Computed values

We ran r²SCAN+rVV10 on a MgAl2S4/PtSe2 heterobilayer and found that its binding energy between the layers is 12.9 meV/Å², its interface spacing is 3.51 angstrom and its dipole-induced potential step at the interface is -0.143 eV.
We ran r²SCAN+rVV10 on a ZrNCl/SnS heterobilayer (remark: unreliable, as it has next to no gap) and found that its binding energy between the layers is 13.4 meV/Å², its interface spacing is 3.44 angstrom and its dipole-induced potential step at the interface is -0.0916 eV.
When Mo0.25W0.75Te2 on PtSTe is calculated with r²SCAN+rVV10, the binding energy between the layers is 15.9 meV/Å², the interface spacing is 3.90 angstrom and the dipole-induced potential step at the interface is -0.0663 eV.
We ran r²SCAN+rVV10 on a CaFI/PdS2 heterobilayer and found that its binding energy between the layers is 11.5 meV/Å², its interface spacing is 3.51 angstrom and its dipole-induced potential step at the interface is -0.0787 eV.
When ZrSe2 on Mo0.5W0.5S2 is calculated with r²SCAN+rVV10, the binding energy between the layers is 15.6 meV/Å², the interface spacing is 3.42 angstrom and the dipole-induced potential step at the interface is 0.0347 eV.
We ran r²SCAN+rVV10 on a PtSSe/MoSi2N4 heterobilayer and found that its binding energy between the layers is 17.3 meV/Å², its interface spacing is 3.40 angstrom and its dipole-induced potential step at the interface is 0.149 eV.
We ran r²SCAN+rVV10 on PtSeS on GeSe and found that its binding energy between the layers is 19.6 meV/Å², its interface spacing is 3.13 angstrom and its dipole-induced potential step at the interface is 0.303 eV.
We ran r²SCAN+rVV10 on WTeS on WTe2 and found that its binding energy between the layers is 17.9 meV/Å², its interface spacing is 3.62 angstrom and its dipole-induced potential step at the interface is 0.137 eV.